{"formula": "tetragonal HgPd3Zr2", "sg": "P4mm, tetragonal", "xc": "r2SCAN meta-GGA", "average volume per atom [Å^3/atom]": 18.1}